With LAK on r2SCAN geometries, we obtain for an O atom (bonded to 3 In and 1 Zn; 2.58 Å from the defect) at interstitial H (charge +1; as a hydroxyl; nearest metals Zn at 2.4 Å, In at 2.7 Å, In at 2.9 Å, Zn at 2.9 Å and In at 2.9 Å) in glassy InGaZnO4 (remark: such values missed their lab check; a learned potential made the glass; includes a lasting rearrangement of the glass) a nuclear quadrupole coupling constant C_Q of ¹⁷O of 4.41 MHz.
Calculations on an O atom (neighbours Ga at 1.90 Å (which has 3 O), Ga at 1.93 Å (5 O), In at 2.32 Å (3 O), In at 2.33 Å (5 O); 2.24 Å from the defect) at an O vacancy holding one H (charge -1; as H on metal; the missing O was bonded to 2 In and 1 Ga; nearest metals Ga at 1.8 Å, In at 2.2 Å, In at 2.2 Å, Ga at 3.4 Å and In at 3.5 Å) in amorphous multicomponent oxide with In, Ga and Zn cations in a mole ratio of 2:3:1 with HSE06 on r2SCAN geometries (remark: such values missed their lab check; a learned potential made the glass; it may ionize in a larger cell; metals trap two of the electrons, and in HSE06 such forms are almost never as stable as charge +1; includes a lasting rearrangement of the glass) yield a nuclear quadrupole coupling constant C_Q of ¹⁷O of 3.04 MHz and an EFG asymmetry parameter η of 0.11.
With r2SCAN with semicore states, we obtain for an O atom (bonded to 1 In and 2 Ga at 1.87 to 2.33 Å) in amorphous multicomponent oxide with In, Ga and Zn cations in a mole ratio of 2:2:1 (sample 3, generated by quenching, no defect introduced) (remark: such values missed their lab check; a learned potential made the glass) a nuclear quadrupole coupling constant C_Q of ¹⁷O of 3.79 MHz.
Calculations on an O atom (bonded to 4 In; 3.89 Å from the defect) at an O vacancy (charge +2; the missing O was bonded to 3 In; nearest metals In at 2.3 Å, In at 2.4 Å, In at 2.5 Å, In at 2.8 Å and Ga at 3.7 Å) in non-crystalline In-Ga oxide of metal composition In:Ga = 3:1 with r2SCAN (remark: such values missed their lab check; a learned potential made the glass; the sign means little, as η is near 1) yield a nuclear quadrupole coupling constant C_Q of ¹⁷O of 2.03 MHz and an EFG asymmetry parameter η of 0.99.